ordered CdS0.25Te0.75 (Amm2); LDA (remark: doubtful: the gap is so narrow that the bands may be crossed or inverted); theoretical band-gap energy: 0.14 eV